Calculated properties

According to r2SCAN, SmBiNb₂O₈ (C2, #5) has a ΔHf of -2.86 eV/atom.
According to r2SCAN+rVV10, Li₂(OH)F (I4mm, #107) has a V/N of 10.7 Å^3/atom.
According to r2SCAN+rVV10, NaZnPS₄ (I-4, #82) has a V/N of 23.4 Å^3/atom.
According to r2SCAN+rVV10, BaTeO3 (P21/m) has a dn_avg/dP of 15.58 10⁻³ per GPa, a highest photoelastic stress coefficient of 24.4 per TPa, a maximum M2 (longitudinal acoustic mode) of 49.33 10⁻¹⁵ s³/kg and a highest value of the Brillouin figure n⁷p²/(ρv) of 510 10⁻⁹ m² s/kg.
According to r2SCAN, from the optical spectrum, MgPt (P2₁3, #198) has an intraband plasma frequency of 5.07 eV.
According to HSE06, LiSr2NCl2 (P-3m1) has a calculated minimum direct energy gap of 3.21 eV.
At the HSE06 level, CdTi(BO₃)₂ (R-3, #148) shows a calculated minimum direct energy gap of 4.60 eV.
At the anisotropic Eliashberg theory in PBEsol level, Ti₂PH₂ (P-3m1, #164) shows an anisotropic Eliashberg Tc of 0.0 K.
According to r2SCAN, ThBi (Pm-3m) has a width of the energy window where the principal components of Re ε differ in sign of 0.00 eV, a CIELAB chroma of 5, a lightness L* of 78, a colour coordinate a* of -2, a CIELAB yellow-blue coordinate b* of -5 and a smallest principal value of ħω_p of 3.28 eV.
At the HSE06+D3 level, Li2ThP2 (P-3m1) shows an εs of 19.2.
At the r2SCAN+D4 level, AsIO4 (C2/c) shows a V/N of 15.5 Å^3/atom.
According to PBEsol, LuAlTe (P4/nmm, #129) has a density ρ of 7.73 g/cm³ and a Fermi-level density of states of 0.73 per eV per atom.
According to r2SCAN, BaBiBS₄ (C2/m, #12) has a magnetic moment of 0.00 Bohr magnetons per atom.
At the r2SCAN level, V2B2C (R-3m) shows a V/N of 8.3 Å^3/atom.
According to HSE06+D3, HfAsI (Pmmn, #59) has a calculated minimum direct energy gap of 0.82 eV, a density ρ of 7.63 g/cm³ and an E_hull (compound itself excluded from the hull) of 136 meV atom⁻¹.
At the r2SCAN+rVV10 level, CsIO₂F₂ (Cmcm, #63) shows a V/N of 23.5 Å^3/atom.
At the r2SCAN+rVV10 level, Rb₂PbCl₆ (Fm-3m, #225) shows a magnetic moment of 0.00 Bohr magnetons per atom.
According to PBEsol, quasi-harmonic to first order, La₇Ge₂As₅ (Cmmm, #65) has an αL (directional mean, 300 K, PBEsol) of 9.8 ×10⁻⁶ K⁻¹, a mean linear CTE (300–1000 K, PBEsol) of 10.1 ×10⁻⁶ K⁻¹, a GGA-PBEsol mean Grüneisen coefficient at 300 K of 1.37 and a (∂P/∂T)_V at 300 K from PBEsol of 1.98 MPa/K.
According to r2SCAN, Pd₄Al₃Si (R3, #146) has a ΔHf of -0.82 eV/atom.
According to r2SCAN, OsCu₂AlSi (I4mm, #107) has a V/N of 12.4 Å^3/atom.
According to r2SCAN, MgAuBi (F-43m) has a phonon-limited resistivity at 300 K along the most conductive direction (r2SCAN) of 15.91 μΩ-cm, a r2SCAN electrical resistivity anisotropy ratio (max/min) of 1, a r2SCAN electron-phonon resistivity at 77 K in the Ziman approximation of 3.38 μΩ-cm, a temperature coefficient of the phonon-limited resistivity at 300 K in r2SCAN of 0.34 % per K, a τ_Drude (300 K, r2SCAN) of 17.9 fs and a ħω_p (r²SCAN) of 4.15 eV.
At the r2SCAN+rVV10 level, Li₃PS₄ (I-43m, #217) shows a ΔHf of -1.01 eV/atom.
According to r2SCAN, Re₂BeB (Amm2, #38) has a density ρ of 15.83 g/cm³, an E_coh of 6.47 eV/atom and a Fermi-level density of states of 0.43 per eV per atom.
At the r2SCAN+rVV10 level, Ag₂InS₂I (Pnma, #62) shows a density ρ of 5.58 g/cm³, an E_hull (compound itself excluded from the hull) of 14 meV atom⁻¹ and an E_coh of 3.21 eV/atom.